{"formula": "tetragonal FeMnAs", "sg": "P4/nmm, tetragonal", "xc": "r2SCAN", "plasma frequency [eV]": 2.52, "rms Fermi velocity [×10⁵ m/s]": 3.20, "resistivity times mean free path [×10⁻¹⁶ Ω m²]": 30.2, "lowest plasma frequency [eV]": 1.58, "highest plasma frequency [eV]": 2.87, "resistivity times mean free path along best axis [×10⁻¹⁶ Ω m²]": 25.9}
{"formula": "Ni2CaSiP", "sg": "I4mm, tetragonal", "xc": "r2SCAN", "plasma frequency [eV]": 4.43, "rms Fermi velocity [×10⁵ m/s]": 4.30, "resistivity times mean free path [×10⁻¹⁶ Ω m²]": 11.8, "lowest plasma frequency [eV]": 4.18, "highest plasma frequency [eV]": 4.87, "resistivity times mean free path along best axis [×10⁻¹⁶ Ω m²]": 10.4}
{"formula": "Sn4NiSr", "sg": "Cmcm, orthorhombic", "xc": "r2SCAN", "plasma frequency [eV]": 4.71, "rms Fermi velocity [×10⁵ m/s]": 6.44, "resistivity times mean free path [×10⁻¹⁶ Ω m²]": 15.4, "lowest plasma frequency [eV]": 4.47, "highest plasma frequency [eV]": 4.88, "resistivity times mean free path along best axis [×10⁻¹⁶ Ω m²]": 14.3}
{"formula": "LaFe2C2", "sg": "Fddd", "xc": "r2SCAN", "plasma frequency [eV]": 2.80, "rms Fermi velocity [×10⁵ m/s]": 2.99, "resistivity times mean free path [×10⁻¹⁶ Ω m²]": 19.8, "lowest plasma frequency [eV]": 1.83, "highest plasma frequency [eV]": 3.56, "resistivity times mean free path along best axis [×10⁻¹⁶ Ω m²]": 13.3}
{"formula": "Al2Ga2Rh3", "sg": "R-3m, rhombohedral", "xc": "r2SCAN", "plasma frequency [eV]": 5.29, "rms Fermi velocity [×10⁵ m/s]": 5.63, "resistivity times mean free path [×10⁻¹⁶ Ω m²]": 11.0, "lowest plasma frequency [eV]": 4.40, "highest plasma frequency [eV]": 5.69, "resistivity times mean free path along best axis [×10⁻¹⁶ Ω m²]": 9.25}
{"formula": "Nb2VAuN", "sg": "P4/mmm", "xc": "r2SCAN", "plasma frequency [eV]": 3.45, "rms Fermi velocity [×10⁵ m/s]": 2.79, "resistivity times mean free path [×10⁻¹⁶ Ω m²]": 12.8, "lowest plasma frequency [eV]": 2.47, "highest plasma frequency [eV]": 3.85, "resistivity times mean free path along best axis [×10⁻¹⁶ Ω m²]": 10.3}
{"formula": "Ti4C2SbTe", "sg": "P-6m2, hexagonal", "xc": "r2SCAN", "plasma frequency [eV]": 3.90, "rms Fermi velocity [×10⁵ m/s]": 4.20, "resistivity times mean free path [×10⁻¹⁶ Ω m²]": 14.5, "lowest plasma frequency [eV]": 3.10, "highest plasma frequency [eV]": 4.25, "resistivity times mean free path along best axis [×10⁻¹⁶ Ω m²]": 11.8}
{"formula": "UCe2Ca3N6", "sg": "C2/m, monoclinic", "xc": "r2SCAN", "plasma frequency [eV]": 0.48, "rms Fermi velocity [×10⁵ m/s]": 0.47, "resistivity times mean free path [×10⁻¹⁶ Ω m²]": 107, "lowest plasma frequency [eV]": 0.42, "highest plasma frequency [eV]": 0.52, "resistivity times mean free path along best axis [×10⁻¹⁶ Ω m²]": 95.2}
{"formula": "ScMgCa2S4", "sg": "P2/m, monoclinic", "xc": "r2SCAN", "plasma frequency [eV]": 3.21, "rms Fermi velocity [×10⁵ m/s]": 5.24, "resistivity times mean free path [×10⁻¹⁶ Ω m²]": 25.7, "lowest plasma frequency [eV]": 2.90, "highest plasma frequency [eV]": 3.61, "resistivity times mean free path along best axis [×10⁻¹⁶ Ω m²]": 21.7}
{"formula": "SnPt9Hf2", "sg": "P4/mmm, tetragonal", "xc": "r2SCAN", "plasma frequency [eV]": 1.70, "rms Fermi velocity [×10⁵ m/s]": 2.92, "resistivity times mean free path [×10⁻¹⁶ Ω m²]": 55.5, "lowest plasma frequency [eV]": 1.36, "highest plasma frequency [eV]": 1.84, "resistivity times mean free path along best axis [×10⁻¹⁶ Ω m²]": 48.1}
{"formula": "ZnPd7Sb2Te2", "sg": "I4/mmm, tetragonal", "xc": "r2SCAN", "plasma frequency [eV]": 4.64, "rms Fermi velocity [×10⁵ m/s]": 6.72, "resistivity times mean free path [×10⁻¹⁶ Ω m²]": 16.4, "lowest plasma frequency [eV]": 2.57, "highest plasma frequency [eV]": 5.39, "resistivity times mean free path along best axis [×10⁻¹⁶ Ω m²]": 12.4}
{"formula": "NiScSb", "sg": "P63/mmc, hexagonal", "xc": "r2SCAN", "plasma frequency [eV]": 3.27, "rms Fermi velocity [×10⁵ m/s]": 3.81, "resistivity times mean free path [×10⁻¹⁶ Ω m²]": 18.8, "lowest plasma frequency [eV]": 3.08, "highest plasma frequency [eV]": 3.62, "resistivity times mean free path along best axis [×10⁻¹⁶ Ω m²]": 13.8}